Calculated properties

Cu1 Pd4 Sn3 Sr2 (P-4m2, tetragonal) was studied in r2SCAN meta-GGA, where its volume equals 22.2 Å³ per atom.
P2 Rh1 Ti3 (P-4m2, tetragonal) was studied in r2SCAN meta-GGA, where its interband ε2 (3 eV) equals 11 and its interband ε2 (5 eV) equals 8.9.
Au3 La1 Ni2 (P6/mmm, hexagonal) was studied in r2SCAN meta-GGA, where its formation energy equals -0.39 eV per atom.
Within r2SCAN meta-GGA, Al4 Ni15 Pt1 (P4/mmm, tetragonal) is found to have a bulk modulus of 205 GPa.
Bi1 Ge1 Te3 (P21/m, monoclinic) was studied in r²SCAN+rVV10, where its field gradient Vzz (Bi) equals -10.9 ×10²¹ V/m², its field gradient's asymmetry (Bi) equals 0.64, its quadrupole coupling size (Bi) equals 112 MHz, its highest NQR line (Bi) equals 18.0 MHz, its field gradient Vzz (Ge) equals 1.40 ×10²¹ V/m² and its field gradient's asymmetry (Ge) equals 0.46.
YRhGa3 (Pm-3m) was studied in r2SCAN meta-GGA, where its permittivity at 633 nm (ε1) equals 7.5 and its permittivity at 633 nm (ε2) equals 20.
Sb1 Se3 Sn1 (R3m, rhombohedral) was studied in r²SCAN+rVV10, where its mean Bader basin volume (Sn) equals 20.5 Å³, its mean Bader basin volume (Sb) equals 22.2 Å³ and its mean Bader basin volume (Se) equals 29.7 Å³.
Fe1 Mg1 O5 P1 (Cc, monoclinic) was studied in r²SCAN+U shifted to the HSE06 gap, where its refractive index at 589 nm (perpendicular to the bc plane) equals 1.77, its refractive index at 589 nm (along b) equals 1.81 and its refractive index at 589 nm (along c) equals 2.02.